* BaSrTi<sub>2</sub>O<sub>6</sub> (BST50) [I4mm, no. 107]: rSCAN (remark: doubtful) harmonic mean of the directional hole effective masses 1.197 mₑ
* ZnCdS<sub>2</sub> [P3m1, no. 156]: WC harmonic mean of the directional hole effective masses 0.359 mₑ
* Ta<sub>2</sub>Y<sub>2</sub>CaO<sub>9</sub> [I4/mmm, no. 139], 4 GPa: r2SCAN (remark: doubtful) harmonic mean of the directional hole effective masses 1.798 mₑ
* Ga<sub>6</sub>Te<sub>2</sub>Se<sub>3</sub>S [Cm, no. 8]: PBE+D3(BJ) harmonic mean of the directional hole effective masses 0.239 mₑ
* tetragonal KLiSnN2 [P-4m2], -0.5% biaxial strain in the (100) plane: PBEsol harmonic mean of the directional hole effective masses 1.848 mₑ, strain energy 0.428 meV per atom, avg. in-plane stress (+ = tension) -0.622 GPa
* TiO<sub>2</sub> (titanium dioxide) [P4<sub>2</sub>/nmc, no. 137], fixed HfO<sub>2</sub> cell: r²SCAN+SOC harmonic mean of the directional hole effective masses 1.239 mₑ; vs observed: unstrained TiO2 (anatase, I41/amd): hole mass 0.8 m_e
* Sn4SSe3 [Pm]: r²SCAN+rVV10 harmonic mean of the directional hole effective masses 0.342 mₑ
* Zn<sub>5</sub>CdS<sub>6</sub> [R3m, no. 160], [0001] axis strained by +2%, remaining dimensions unchanged: PBEsol harmonic mean of the directional hole effective masses 0.538 mₑ, strain energy 3.120 meV per atom, uniaxial stress (tension positive) 2.699 GPa
* B<sub>4</sub>SbP<sub>3</sub> [P-43m, no. 215], biaxially strained by +3% in the (110) plane: PBE+D3(BJ) harmonic mean of the directional hole effective masses 0.301 mₑ
* NbTaO<sub>5</sub> [Pmc2<sub>1</sub>, no. 26], biaxially strained by -2.25% in the (001) plane: PBEsol (remark: doubtful) harmonic mean of the directional hole effective masses 4.387 mₑ
* SnWO5 [I4mm], at 3 GPa: PBE (remark: doubtful) harmonic mean of the directional hole effective masses 1.553 mₑ
* Zn<sub>8</sub>S<sub>5</sub>Se<sub>3</sub> [P3m1, no. 156], ε_[1-100] = +1%, uniaxial: PBEsol harmonic mean of the directional hole effective masses 0.394 mₑ, strain energy 0.482 meV per atom, uniaxial stress (tension positive) 0.873 GPa
* SnSiO<sub>4</sub> [P321, no. 150]: PBE harmonic mean of the directional hole effective masses 1.581 mₑ
* Y<sub>2</sub>GeSiO<sub>7</sub> [Cm, no. 8], ε_[001] = +3%, uniaxial: LDA (remark: doubtful) harmonic mean of the directional hole effective masses 3.390 mₑ
* LiFeBiNbO6 [Pm]: PBEsol (remark: doubtful) harmonic mean of the directional hole effective masses 3.534 mₑ
* HfSnS4 [P-3m1]: GLLB-SC harmonic mean of the directional hole effective masses 0.809 mₑ
* AlInCdO<sub>4</sub> [R3m, no. 160], ε_[11-20] = +2%, uniaxial: r²SCAN+D4 (remark: doubtful: the differences between the cells may be largely numerical noise or rounding) harmonic mean of the directional hole effective masses 2.815 mₑ
* TiHfPb<sub>2</sub>O<sub>6</sub> [P4/mmm, no. 123], 9 GPa: r2SCAN harmonic mean of the directional hole effective masses 0.440 mₑ
* PAsO<sub>4</sub> [Pnma, no. 62], biaxially strained by -2% in the (100) plane: rev-vdW-DF2 (remark: doubtful) harmonic mean of the directional hole effective masses 4.262 mₑ
* θ-Al2O3 [C2/m], -1% biaxial strain in the (001) plane: PBE harmonic mean of the directional hole effective masses 4.481 mₑ, strain energy 2.534 meV per atom, avg. in-plane stress (+ = tension) -3.898 GPa
* Ge5Si9 [R3m]: PBE harmonic mean of the directional hole effective masses 0.150 mₑ
* MgLi<sub>2</sub>I<sub>4</sub> [P-42m, no. 111]: PBEsol harmonic mean of the directional hole effective masses 0.783 mₑ
* β-silicon carbide, ε_[110] = +1%, uniaxial: GLLB-SC harmonic mean of the directional hole effective masses 0.480 mₑ; vs observed: unstrained SiC (3C, F-43m): hole mass 0.45 m_e
* InB<sub>7</sub>N<sub>8</sub> [Cmm2, no. 35]: LDA (remark: doubtful) harmonic mean of the directional hole effective masses 0.691 mₑ